Q: What does SevenNet-l3i5 (machine-learned potential) give for the (11-20) CuKTe surface (P-6m2, hexagonal) (d_slab = 19.7 Å)?
A: The surface energy is 0.33 J/m^2.

Task: estimate the HISS result for low cristobalite (O2Si).
Answer: theoretical largest Eg near the Fermi energy 8.387 eV and theoretical energy of the lowest unoccupied state relative to the highest occupied state 8.387 eV
Measurements on O2Si (amorphous, fused silica) find a band gap of 9.0 eV (298 K).